Simulation summary

| Formula | Space group | Case | Functional | Remark | Result |
|---|---|---|---|---|---|
| C | Fd-3m | V migration by the interstitial mechanism, path: the lowest for long-range travel, charge +1 | r²SCAN | this method missed its lab check | migration volume (positive if pressure raises the barrier) 0.6 Å³; slope of the migration barrier with tensile biaxial strain in the (001) plane -32 meV/%; slope of the migration barrier with tensile strain under uniaxial stress along [110] (minimum over orientations) -246 meV/%; slope of the migration barrier with tensile strain under uniaxial stress along [110] (maximum over orientations) 215 meV/% |
| gallium antimonide (GaSb) | - | Cu hopping between interstitial positions, path: the lowest for long-range travel, charge +1 | HSE | a rival form or path lies close; not checked against measurements | migration volume (positive if pressure raises the barrier) -4.7 Å³; slope of the migration barrier with tensile biaxial strain in the (001) plane (minimum over orientations) 18 meV/%; slope of the migration barrier with tensile biaxial strain in the (001) plane (maximum over orientations) 19 meV/%; slope of the migration barrier with tensile strain under uniaxial stress along [110] (minimum over orientations) 8 meV/%; slope of the migration barrier with tensile strain under uniaxial stress along [110] (maximum over orientations) 10 meV/% |
| gallium phosphide (GaP) | - | Ge hopping between interstitial positions, path: the lowest for long-range travel, charge 0 | DD-r2SCAN | a rival form or path lies close; not checked against measurements | migration volume (positive if pressure raises the barrier) 0.4 Å³; slope of the migration barrier with tensile biaxial strain in the (001) plane (minimum over orientations) -38 meV/%; slope of the migration barrier with tensile biaxial strain in the (001) plane (maximum over orientations) 62 meV/%; slope of the migration barrier with tensile strain under uniaxial stress along [110] (minimum over orientations) -94 meV/%; slope of the migration barrier with tensile strain under uniaxial stress along [110] (maximum over orientations) 56 meV/% |
| wurtzite BeO | - | Zn–vacancy pair moving on the Be sublattice, path: the lowest for long-range travel within one plane, charge -2 | r²SCAN | a rival form or path lies close; not checked against measurements | migration volume (positive if pressure raises the barrier) -0.1 Å³; slope of the migration barrier with tensile biaxial strain in the (001) plane -9 meV/%; slope of the migration barrier with tensile strain under uniaxial stress along [100] (minimum over orientations) -46 meV/%; slope of the migration barrier with tensile strain under uniaxial stress along [100] (maximum over orientations) 64 meV/% |